Calculated properties

1. CrB-type NbB, (011)-oriented single crystal, current in the (011) plane at 90° to [100], completely diffuse boundary scattering at the surfaces: r²SCAN + a Boltzmann size-effect model (remark: not checked against measurements; its bulk resistivity comes from a calculation that missed its lab check) square-wire resistivity at 295 K (5 nm wide) 32.3 μΩ cm, square-wire resistivity at 295 K (10 nm wide) 20.6 μΩ cm, square-wire resistivity at 295 K (20 nm wide) 14.5 μΩ cm